First-principles data

According to r2SCAN molecular dynamics, one impact of a neutral 25 eV Ar atom on initially bare TiN(100), after 11.2 exchanges per nm² of N for 2 O (incident along the normal, aimed at a point 0.1 Å from the highest Ti atom, on a line that passes 0.10 Å from Ti at the top and 1.69 Å from O 0.4 Å above the top, slab at 0 K, depths below the host's highest atom, negative above it) (remark: one trajectory, not a mean) has a projectile kinetic energy at 46.7 fs of 2.43 eV, a projectile kinetic energy at 63.4 fs of 2.82 eV, a projectile kinetic energy at 81.5 fs of 2.86 eV and a projectile kinetic energy at 98.3 fs of 2.84 eV.
According to r2SCAN molecular dynamics, one impact of a neutral 5 eV O atom on reconstructed bare β-Si3N4(0001) (projectile launched perpendicular to the surface, aimed to miss nitrogen 0.8 Å deep by 1.78 Å and silicon 1.9 Å deep by 0.46 Å, 0 K substrate, depths taken from the highest host atom, negative above it) (remark: the total energy wasn't well conserved; one trajectory, not a mean) has a projectile kinetic energy at 1.1 fs of 5.18 eV, a projectile kinetic energy at 9.1 fs of 5.38 eV, a projectile kinetic energy at 16.8 fs of 5.37 eV, a projectile kinetic energy at 24.8 fs of 5.10 eV, a projectile kinetic energy at 31.3 fs of 0.22 eV and a projectile kinetic energy at 40.2 fs of 1.52 eV.